Calculated properties

| Formula | System | Functional | Remark | ¹¹⁵In isotropic hyperfine coupling constant [MHz] | ¹¹⁵In A-tensor principal value (smallest by absolute value) [MHz] | A_mid(¹¹⁵In) (hyperfine principal value of intermediate magnitude) [MHz] | ¹¹⁵In hyperfine coupling tensor principal component (largest in magnitude) [MHz] |
|---|---|---|---|---|---|---|---|
| low-density amorphous InGaZnO₄ (5.53 g/cm³) | In atom (neighbours O at 2.15, 2.15, 2.18, 2.22, 2.30 and 2.45 Å; H at 2.15 Å; nearest metal Zn at 2.93 Å; 2.15 Å from the defect) at interstitial H (charge 0; as H on metal; nearest metals Zn at 1.8 Å, In at 2.2 Å, In at 3.0 Å, Zn at 3.1 Å and Zn at 3.3 Å) | DFT-r2SCAN | a learned potential made the glass; the structure isn't a minimum in HSE06; this method's Ga and In couplings were 30 to 70% too small in two measured radicals; the isotropic part lacks core polarization; this form is never the stable one in HSE06 | -163 | -147 | -170 | -172 |